First-principles data

## orthorhombic osmium diboride, neutral H interstitial, 24-site supercell, μ_B at the B-rich limit
PBE results
ΔEf: 1.8 eV

## rock salt hafnium nitride, (001) slab, slab thickness = 9.1 Å
PBE results
mean nearest-neighbour (NN) spacing: 2.210 angstrom
distance between the top and bottom atomic planes of the slab: 6.938 angstrom
minimum interatomic distance: 2.143 angstrom

## Y2BiNbO7 [Imma]
SevenNet-l3i5+D3(BJ) (machine-learned potential) results
cell volume per atom: 14 Å3/atom

## InAlPSb [R3m], (11-20) slab, slab thickness = 4.3 Å
HSE06@PBE results
EA: 3.4 eV

## ZrSiO4 (zirconium silicate) [Pmc2_1]
PBE results
formation energy from the elements: -3.0 eV atom⁻¹
experiment: ZrSiO4 (zircon, I41/amd): formation enthalpy = -2031.5 kJ/mol (298 K)

## anti-NiAs-type rhodium monoboride
PBEsol results
formation energy from the elements: -0.4 eV atom⁻¹

## ScInSe3 [P3m1], nanosheet, 2L
optB88-vdW results
remark: doubtful
E_vac − EF: 4.0 eV

## CuAg7O4 [R-3m], neutral Cu-on-Ag antisite (site 2 of 3), 24-atom supercell, referenced to the pure elements
PBE results
ΔEf: -0.2 eV

## In2Al5 [R-3m]
PBE results
electronic DOS in a window of about ±0.2 eV centered on the Fermi energy: 0.438 states/eV per atom

## orthorhombic platinum silicide, (010) slab, slab thickness = 5.4 Å
PBE results
remark: doubtful: it includes the strain energy of another functional's geometry
surface energy σ: 1.5 J/m²

## HfGeO4 (hafnium germanate) [Cmmm], (100) slab, slab thickness = 6.5 Å
PBEsol results
surface energy σ: 0.8 J/m²

## Si5CGe4 [Imm2]
PET-OMat-S (machine-learned potential) results
cell volume per atom: 19 Å3/atom

## Li4Cl3Br [Cmmm], neutral Br vacancy defect, 32 atoms/cell
PBE results
total magnetic moment per cell: 1 μB
maximum spin magnetic moment on a single atom: 0.015 μB

## Na2S (sodium sulphide), slab model of the (111) surface, thickness: approx. 11 Å
BLYP results
theoretical lowest direct band-gap energy E_dir: 2.655 eV

## MgZn3S3Te [P3m1], neutral Te vacancy, 32-atom cell, from the pure elements
MACE-MPA-0 (machine-learned potential) results
ΔEf: 2.5 eV

## Sn5SiGe6 [P31m]
PBE results
mass density: 5.150 g/cm^3
mean nearest-neighbour (NN) spacing: 2.576 angstrom
length of lattice vector a: 7.456 angstrom
c-axis length: 7.081 angstrom
mean nearest-neighbour (NN) distance of silicon for a coordination number of 4: 2.451 angstrom
mean nearest-neighbour (NN) distance of tin for a coordination number of 4: 2.685 angstrom

## scheelite-type hafnium silicate, (001) slab, slab thickness = 10.5 Å
RPBE results
remark: doubtful: it includes the strain energy of another functional's geometry
surface energy σ: 0.8 J/m²

## Al6PAs3Sb2 [Pmm2], neutral Al vacancy defect (site 1 of 6), 24 atoms/cell
LDA results
remark: doubtful
total magnetic moment per cell: 0.213 μB
maximum spin magnetic moment on a single atom: 0.022 μB

## Fe3W [Fm-3m]
EAM (force field) results
vt (polycrystal): 2.883 km s⁻¹
elastic Debye temperature θD: 417.0 K

## Mg2Cd2HgTe5 [R3m], Sb-on-Cd substitution (site 1 of 2), 16.7% Sb substitution
vdW-DF-cx results
remark: doubtful: the moment doesn't fit the electron count, so bands are partly filled on this k-mesh
total magnetic moment per cell: 0.555 μB
maximum spin magnetic moment on a single atom: 0.272 μB

## orthorhombic germanium monosulfide [Pnma], nanosheet, 2L
rev-vdW-DF2 results
energy of cleavage: 0.5 J/m²

## beta-brass (CuZn) [Pm-3m], (110) surface, 6.3 Å film
LDA results
E_vac − EF: 4.8 eV

## Ta2O5 (tantala) [Cmmm]
PBE results
formation energy from the elements: -2.8 eV atom⁻¹
experiment: Ta2O5 (β, orthorhombic): formation enthalpy = -2045.3 kJ/mol

## Si3CGe2 [P3m1]
SevenNet-0 (machine-learned potential) results
formation energy from the elements: 0.3 eV atom⁻¹